Computed values

LaVO3 (Pnma), (100) surface, 11.0 Å film; r2SCAN (remark: not the ground state); maximum local spin moment 1.613 Bohr magnetons
In₃Au₃PdSn₂ (No. 156), neutral Va(In) center (4-fold site), pure-element reservoirs, 36-atom supercell; PBEsol (remark: doubtful: a reported test of magnetic order or of stability may not show what is said of it); formation energy 0.83 eV
YSc₃In₂N₆ (No. 6), Pb(In) center (site 2 of 2), substituted fraction x = 1/4; r2SCAN; ΔE_sub 2.94 eV
InAl₄BAs₆ (No. 156), Ti(In) center, substituted fraction x = 1/4; HSE06; theoretical electronic gap between occupied and empty levels 0.000 eV
Li₂CaGe (No. 225); HSE12s+SOC; theoretical electronic band gap 0.25 eV
CdZn₄S₄Se(100) surface (No. 119), 5.8 Å thick film; r2SCAN; surface energy per unit area 0.53 J m⁻²
Mg8Au3Bi2 (Cmmm); WC (remark: doubtful: it includes the strain energy of another functional's geometry); ΔH_f -0.37 eV atom⁻¹
Ni₃In₇ (No. 229); r2SCAN+rVV10; DOS near E_F (about ±0.4 eV) 0.270 states/eV per atom
AuCu3-type YbSn₃(111) surface, 10.7 Å thick film; HSE06 (remark: doubtful: it includes the strain energy of another functional's geometry); surface energy per unit area 0.51 J m⁻²
FeAsTe (No. 14); N12-SX; theoretical electronic band gap 1.48 eV
Ti₂GaSi₃ (No. 38); PBEsol+DMFT; largest lasting magnetic moment of any d shell in the paramagnetic regime 0.092 Bohr magnetons; largest instantaneous d-electron local moment 1.638 Bohr magnetons; quasiparticle mass enhancement 1.111
MgCdZnSe3 (Imm2), (010) surface, 8.3 Å film; HSE06; surface energy per unit area 0.37 J m⁻²
YPd₃Al₂ (No. 194), neutral Va(Al) center, supercell size: 36 atoms; r2SCAN; DOS near E_F (about ±0.4 eV) 0.421 states/eV per atom
neptunium tetrachloride(110) surface (No. 141), 17.4 Å thick film; PBEsol (remark: doubtful); DOS near E_F (about ±0.2 eV) 1.294 states/eV per atom; spin polarization near the Fermi level 100 %
AuAsTe₄ (No. 12); PBEsol; DOS near E_F (about ±0.2 eV) 0.480 states/eV per atom; arithmetic mean of the Voigt and Reuss shear moduli 24.44 GPa; Hill Young's modulus E_H 65.76 GPa; ν_VRH 0.345; aggregate compressional wave velocity V_P 3.530 km/s; aggregate shear-wave velocity V_S 1.715 km/s
L12 TiPt3 (Pm-3m), Gd substituting for Ti, 1 in 8; PBEsol+SOC; DOS near E_F (about ±0.4 eV) 0.499 states/eV per atom; net spin magnetic moment per cell 6.965 Bohr magnetons; maximum local spin moment 6.741 Bohr magnetons; largest single-atom μ_orb (magnitude) 0.028 Bohr magnetons
wolframite nickel tungstate(010) surface, 5.6 Å thick film; HSE06 (remark: not the ground state); maximum local spin moment 1.742 Bohr magnetons
ScWN₃ (No. 11); MACE-MPA-0 (machine-learned potential); B_0 103 GPa
HgSnBi₂ (No. 166); HSE06 (remark: doubtful: it includes the strain energy of another functional's geometry); ΔH_f 0.13 eV atom⁻¹
YMn3Al4O12 (Im-3), Zn substituting for Mn, 1 in 6; LDA+U (remark: not the ground state; doubtful); net spin magnetic moment per cell 19 Bohr magnetons
Ir3Rh3Ti2 (Pmmm); r2SCAN; average volume per atom 14.1 A^3/atom
V3B2 (P4/mbm), (101) surface, 9.2 Å film; PBEsol; surface energy per unit area 4.19 J m⁻²
VSe₅ (No. 63); r2SCAN+D3(BJ); unit-cell parameter a 3.570 angstrom; b 13.37 angstrom; unit-cell parameter c 11.92 angstrom; density ρ 5.204 g/cc; mean nearest-neighbour distance 2.471 angstrom; average interlayer spacing 6.683 angstrom
PdAgF₄, (100) thin film, ~11 Å thick ({110} of the parent tetragonal lattice), outermost F replaced by Cl; r2SCAN; vacuum work function 6.02 eV
LaPdAuAg(112̄0) surface (No. 160), 9.2 Å thick film; r2SCAN; surface energy per unit area 1.04 J m⁻²
monoclinic zirconium dioxide, substitutional vanadium on the Zr site, substituted fraction x = 1/8; optB88-vdW (remark: doubtful: differences from other cells or methods may come from unequal k-meshes, smearings or other settings); maximum local spin moment 0.929 Bohr magnetons
TiNb₂Sn (No. 131); r2SCAN+SOC (remark: doubtful: the average over energy may be far from the value at the Fermi level itself, and can even change the other way); DOS near E_F (about ±0.4 eV) 1.174 states/eV per atom
Ir₄Co(110) surface (No. 87), 12.6 Å thick film; SCAN+rVV10 (remark: doubtful: it includes the strain energy of another functional's geometry); surface energy per unit area 3.88 J m⁻²
CoPt₃ (No. 187), Mn(Co) center, substituted fraction x = 1/9; PBEsol+DMFT; largest lasting magnetic moment of any d shell in the paramagnetic regime 3.883 Bohr magnetons; largest instantaneous d-electron local moment 3.996 Bohr magnetons
CsKPdH₄ (No. 119); HSE06; average volume per atom 22.6 A^3/atom
Ca4NAsTe (Cmcm), P substituting for As, 1 in 4; MACE-MPA-0 (machine-learned potential); ΔE_sub 0.29 eV
9R-barium ruthenate; PBEsol; DOS near E_F (about ±0.4 eV) 0.589 states/eV per atom